Calculations on hexagonal ScCuGe(10-10) [P-62m, hexagonal] (11.1 Å thick) with DFT-PBEsol yield a vacuum work function of 3.21 eV. Calculations on hexagonal Hf6GaBi2(10-10) [P-62m, hexagonal] (13.1 Å thick) with r²SCAN+SOC yield a vacuum work function of 3.80 eV. With r²SCAN+SOC, we obtain for the (100) surface of Hf2ZrN [Cmmm] (7.2 Å film) a vacuum work function of 4.00 eV. With r²SCAN+D3(BJ), we obtain for the (11-20) surface of MgSc2O [R3m] (6.4 Å film) a vacuum work function of 3.14 eV. Calculations on orthorhombic TaRhP(010) [Pnma, orthorhombic] (3.7 Å thick) with rev-vdW-DF2 yield a vacuum work function of 4.95 eV. With HISS, we obtain for orthorhombic Co2Ge(100) [Pnma, orthorhombic] (9.9 Å thick) a vacuum work function of 4.56 eV. With r²SCAN+SOC, we obtain for tetragonal Ta8Ru(110) [I4/mmm, tetragonal] (6.9 Å thick) a vacuum work function of 4.91 eV. With v2-sregTM, we obtain for tetragonal CrTaC2(110) [P4/mmm, tetragonal] (4.3 Å thick) (remark: doubtful) a vacuum work function of 3.72 eV. Calculations on monoclinic Zr2RhAu6(001) [C2/m, monoclinic] (6.2 Å thick) with DFT (r2SCAN) yield a vacuum work function of 4.87 eV. With hybrid DFT (HSE06), we obtain for orthorhombic CaSn4Se6(010) [Cmm2, orthorhombic] (8.8 Å thick) a vacuum work function of 5.20 eV. Calculations on the (10-10) surface of Pd4Cu3Ga2 [P-3m1] (10.9 Å film) with DFT (r2SCAN) yield a vacuum work function of 4.58 eV. With v2-sregTM, we obtain for the (001) surface of Sc2SbSe [Pmmn] (20.7 Å film) a vacuum work function of 4.53 eV.